DFT results

1. ZrN (zirconium mononitride) in Fm-3m, (110) equi-biaxial tensile straining with free Poisson relaxation perpendicular to the plane: RPBE average biaxial true stress at 0.8% equibiaxial strain 3.53 GPa, average biaxial true stress at 2% equibiaxial strain 8.44 GPa, average biaxial true stress at 4% equibiaxial strain 16.0 GPa, average biaxial true stress at 6% equibiaxial strain 22.8 GPa, average biaxial true stress at 8% equibiaxial strain 28.4 GPa
2. RuSi in Pm-3m, in biaxial tension in (110), equal strains in the plane, free along its normal: DFT (PBEsol) average biaxial true stress at 0.8% equibiaxial strain 3.20 GPa, average biaxial true stress at 2% equibiaxial strain 7.81 GPa, average biaxial true stress at 4% equibiaxial strain 14.4 GPa
3. PtAl2 in Fm-3m, fluorite-type structure, in biaxial tension in (100), equal strains in the plane, free along its normal: r2SCAN meta-GGA average biaxial true stress at 0.8% equibiaxial strain 1.30 GPa, average biaxial true stress at 2% equibiaxial strain 3.30 GPa, average biaxial true stress at 4% equibiaxial strain 6.80 GPa, average biaxial true stress at 6% equibiaxial strain 10.3 GPa, average biaxial true stress at 8% equibiaxial strain 13.4 GPa, average biaxial true stress at 10% equibiaxial strain 16.2 GPa
4. AlAs (aluminum arsenide) in F-43m, (111) equi-biaxial tensile straining with free Poisson relaxation perpendicular to the plane: RPBE average biaxial true stress at 24% equibiaxial strain 11.7 GPa, average biaxial true stress at 26% equibiaxial strain 11.4 GPa
5. Ru (ruthenium metal) in Fm-3m, (110) equi-biaxial tensile straining with free Poisson relaxation perpendicular to the plane: r2SCAN meta-GGA (remark: past the first instability in r2SCAN) average biaxial true stress at 4% equibiaxial strain 23.5 GPa, average biaxial true stress at 6% equibiaxial strain 31.7 GPa, average biaxial true stress at 8% equibiaxial strain 37.7 GPa, average biaxial true stress at 10% equibiaxial strain 41.7 GPa, average biaxial true stress at 12% equibiaxial strain 44.2 GPa, average biaxial true stress at 14% equibiaxial strain 45.2 GPa
6. InAs (indium(III) arsenide) in F-43m, (100) equi-biaxial tensile straining with free Poisson relaxation perpendicular to the plane: RPBE average biaxial true stress at 0.8% equibiaxial strain 0.51 GPa, average biaxial true stress at 2% equibiaxial strain 1.24 GPa, average biaxial true stress at 4% equibiaxial strain 2.31 GPa, average biaxial true stress at 6% equibiaxial strain 3.26 GPa, average biaxial true stress at 8% equibiaxial strain 4.09 GPa, average biaxial true stress at 10% equibiaxial strain 4.78 GPa
7. TaAl<sub>3</sub> (tantalum trialuminide) in I4/mmm, D0_22 structure, biaxial tension in (001) with ε₁₁ = ε₂₂, σ₃₃ = 0 along the plane normal: RPBE average biaxial true stress at 0.8% equibiaxial strain 2.37 GPa, average biaxial true stress at 2% equibiaxial strain 5.59 GPa, average biaxial true stress at 4% equibiaxial strain 10.0 GPa, average biaxial true stress at 6% equibiaxial strain 13.5 GPa, average biaxial true stress at 8% equibiaxial strain 16.2 GPa, average biaxial true stress at 10% equibiaxial strain 18.2 GPa